Simulation summary

crystal  space group  system  method  calculated band gap [eV]
CaMg2Ir  Cmcm  (1 1 0) facet, thickness t = 11.7 Å  r2SCAN+SOC  0.00